Simulation summary

PBEsol on HSE06 geometries gives Hf on Al's site next to Zn on Al's site in α-Al2O3 in R-3c (charge -1, spin 1/2, about C1 symmetry, nucleus: Al with 6 O at 1.78 to 2.01 Å, 3.63 Å from the atom with the most spin) an aluminum-27 nuclear quadrupole coupling eQV_zz/h of -6.36 MHz and a spin density integrated over the atom's Voronoi cell of 0.009 electrons. HSE06 gives the complex formed by an yttrium atom occupying an aluminum lattice site and a missing aluminum atom (YAl–VAl) in AlN (charge 0, spin 3/2, about Cs symmetry, nucleus: Al with 4 N at 1.82 to 1.89 Å, 3.19 Å from the atom with the most spin, mean of 2 alike) an aluminum-27 nuclear quadrupole coupling eQV_zz/h of 4.29 MHz, a quadrupolar asymmetry parameter ηQ of 0.65, a spin density integrated over the atom's Voronoi cell of 0.001 electrons, a site-projected net spin of s character (PAW sphere) of -0.003 electrons, a p-orbital spin population in the atom's PAW sphere of -0.005 electrons and an atomic d spin population ρd (PAW sphere) of 0.005 electrons.